Calculated properties

At the rSCAN level, vanadium-site Pb (Pb(V)) in rhombohedral O₃TiV in R3c (doped with 12.5% lead) (remark: not the ground state) shows a total magnetization of the cell of 21 Bohr magnetons and a maximum spin magnetic moment on a single atom of 2.346 Bohr magnetons.

At the EAM (force field) level, monoclinic AlMo₃W₂ in Pm shows a G_VRH of 97.22 GPa, a VRH Young's modulus of 253.7 GPa, a maximum phonon frequency at Γ (simulation cell) of 305.4 1/cm, an enthalpy of mixing ΔH_mix from the P2/m end members WMo and AlMo of 107.4 meV per atom, a Poisson's ratio (Hill) of 0.304 and a polycrystalline longitudinal elastic wave velocity v_l of 5.449 km/s.